Computed values

[DFT (r2SCAN)] NbSi (Cmcm, no. 63), Sn as a dilute alloying solute: solution energy of Sn relative to its pure element = 1.99 eV, solution energy of Sn at the solubility limit = 1.99 eV, volume change per Sn solute atom = 10.9 Å³
[DFT (r2SCAN)] MnCoGe₄ (I4/m, no. 87), Sn as a dilute alloying solute: solution energy of Sn relative to its pure element = 0.30 eV, solution energy of Sn at the solubility limit = 0.30 eV, volume change per Sn solute atom = 7.5 Å³